When Bi$_{2}$O$_{3}$ in C2/m, monoclinic is calculated with DFT (r2SCAN), the energy of formation is -1.19 eV per atom. In the lab, Bi2O3 (monoclinic, P21/c) shows a formation enthalpy of -574 kJ/mol (298 K).
We ran DFT (r2SCAN) on Ta$_{2}$VSiC in Cmcm, orthorhombic and found that its width of the hyperbolic range of photon energy is 0.00 eV, its chroma C* is 4, its lightness L* is 77, its redness a* is -1, its yellowness b* is 3 and its least plasma energy over polarisations is 3.04 eV.
We ran r²SCAN+D4 on γ-ZnCl$_{2}$ and found that its net moment is 0.00 μB per atom.
We ran r²SCAN+rVV10 on CuTe$_{2}$Cl in P2$_{1}$/c, monoclinic and found that its hole mass in the heaviest direction is 3.45 mₑ, its holes' distance to the next band at their edge is 0.11 eV, its electrons' least distance to the next band, among the states near their edge is 0.34 eV, its holes' least distance to the next band, among the states near their edge is 0.00 eV and its mean hole mass within the layers is 1.45 mₑ.
We ran DFT (r2SCAN) on TlNbO3 in Pm-3m and found that its net moment is 0.00 μB per atom.
When Pt2SeCl2 in I-4m2 is calculated with r²SCAN with spin-orbit coupling, the spin splitting at the conduction edge in r2SCAN is 201 meV, the share of the valence edge's spins on one axis in r2SCAN is 62 %, the spin splitting at the valence edge in r2SCAN is 31 meV, the linear coefficient of the valence edge's spin splitting in r2SCAN is 0.52 eV Å and the valley splitting of the valence edge in r2SCAN is 0.000 meV.
When Hg$_{2}$SiTe$_{4}$ in I$\bar{4}$, tetragonal is calculated with evGW0 from r²SCAN, the least direct gap by evGW0 is 1.45 eV.
We ran HSE06, intrinsic part, bands filled at 300 K on YPt3H3 in P63/mmc and found that its spin Hall conductivity in HSE06 is 345 ħ/e S/cm and its spin Hall conductivity in HSE06 with the spin along its own flow is 159 ħ/e S/cm.
When NaCdSb in Pnma is calculated with DFT (r2SCAN), the hole mass in the heaviest direction is 0.76 mₑ, the density-of-states mass of the holes is 0.90 mₑ, the holes' distance to the next band at their edge is 0.03 eV, the holes' least distance to the next band, among the states near their edge is 0.01 eV, the contrast between the electrons' and the holes' directions is 22.3 and the mean mass of the heavier carrier is 0.52 mₑ.
When MgRhSb in F-43m is calculated with PBEsol with the coupling to phonons, the Sommerfeld coefficient γ is 5.96 mJ/(mol K²).
We ran r²SCAN, of the electrons alone, at long wavelengths on NaSc(SO4)2 in R3 and found that its birefringence is 0.062 and its refractive index is 1.530. Experiment gives NaSc(SO4)2 (β) a refractive index of 1.569 (single crystal, at 589 nm, greatest principal value).
We ran DFT (r2SCAN) on Cu2SiS3 in Imm2 and found that its mean electron mass is 0.45 electron masses.
When Cs₂AgGaF₆ in R-3m is calculated with r²SCAN+rVV10, the net moment is 0.00 μB per atom.
When Ba$_{2}$IrO$_{4}$ in I4/mmm, tetragonal is calculated with DFT (r2SCAN), the density is 8.19 g/cm³, the energy above competing phases is 14 meV/atom, the cohesive energy is 5.35 eV/atom and the states at Fermi level is 0.38 per eV per atom.
When wurtzite GaSb in P6$_{3}$mc, hexagonal is calculated with DD-RSH-CAM with spin-orbit coupling, the calculated excess of the least direct gap over the band gap by DD-RSH-CAM is 0.00 eV.
When NaBeP in P4/nmm, tetragonal is calculated with DFT (r2SCAN), the volume is 15.7 Å³ per atom.